Crystal  Symmetry  Case  Functional  Remark  Result  experimental value
Sr3Al2Cd4  C2/m  on the lattice of Sr3Al2Sn4  HISS  -  DOS near EF (about ±0.2 eV) 0.396 states/eV per atom  -
HgZn2Te3  Imm2  -  GGA-PBEsol  -  electron band mass 0.04 m0  -
FeCo3Au3  #160  -  MACE-MPA-0 (machine-learned potential)  -  formation energy from the elements 0.3 eV atom⁻¹  -
Ti2Nb2IrCu  #123  -  PET-MAD-S 1.6 (machine-learned potential)  -  lowest ω_opt(Γ) (< 0 if imaginary) 93.79 cm-1  -
MgPb4S5  #166  under uniaxial strain of -1.5% in the [11-20] direction  r²SCAN  -  mean atomic volume 25 Å³/atom  -
RbHSe  P21/m  -  BEEF-vdW  -  electron band mass 0.37 m0  -
Ni7SiAs2  #139  -  r²SCAN  -  R(589 nm) 63.47 %; n(589 nm) 2.275; extinction coefficient at 589 nm 3.767; n(193 nm) 1.661; extinction coefficient at 193 nm 1.821  -
CaMnCl4  #10  -  DFT-LDA  -  theoretical band gap 1.5 eV  -
Ga6AlInAs7Sb  #8  under uniaxial strain of -1% in the [001] direction  r²SCAN  -  theoretical band gap 0.7 eV  -
CoPt3Ni3  #44  -  HISS  -  DOS near EF (about ±0.2 eV) 0.289 states/eV per atom; spin polarisation of the electronic states near the Fermi level -24.50 %; largest on-site spin moment 2.396 μ_B  -
FeMgIn3  Pm-3m  -  GGA-PBEsol  not the ground state; doubtful  mean atomic volume 24 Å³/atom  -
Rb2KHg3Bi2  #166  -  GGA-PBEsol  -  formation energy from the elements -0.1 eV atom⁻¹  -
Ru4O5  #63  -  r²SCAN  -  density 8.501 g/cc; mean nearest-neighbor separation 2.017 Å; lattice constant a 3.214 Å; b 8.927 Å; length of lattice vector c 13.19 Å; average nearest-neighbor distance at the 6-coordinate Ru site 2.148 Å  -
AlNi5  #65  -  r²SCAN  doubtful  mean atomic volume 11 Å³/atom  -
NdCu2BiO2Se2  P4mm  -  MGGAC  -  largest on-site spin moment 2.862 μ_B  -
Ru7Pt  #42  under uniaxial strain of -2% in the [010] direction  PET-MAD-S 1.6 (machine-learned potential)  -  mean atomic volume 14 Å³/atom  -
RbZnBi  #129  -  GGA-PBEsol  -  formation energy from the elements -0.2 eV atom⁻¹  -
LaPt2Ga2  #129  -  HSE  without LO-TO splitting  highest Γ-point phonon frequency 221 cm-1  -
LaFeO3  #167  all spins aligned parallel  HSE12s  -  magnetic moment per atom 1.0 μB per atom  LaFeO3 (orthorhombic perovskite, Pnma): saturation moment per atom 0.0088 μB (single crystal, in a saturating field, weak ferromagnetic moment of canted antiferromagnet)
KCoO2  P63/mmc  -  GGA-PBEsol  -  electron band mass 1.42 m0  -
CoPd4  #87  spins antiparallel between neighbouring (101) planes  r²SCAN  doubtful: it includes the strain energy of another functional's geometry  E − E(FM start) 349.1 meV per Co atom  -
Ag2SnGeTe4  Fmm2  -  r²SCAN  -  formation energy from the elements -0.1 eV atom⁻¹  -
InB2  #191  -  GGA-PBEsol  -  formation energy from the elements 0.5 eV atom⁻¹  -
PdNiGe2  #99  cell parameters taken from PdNiSi2  revTPSS  -  theoretical band gap 0.0 eV  -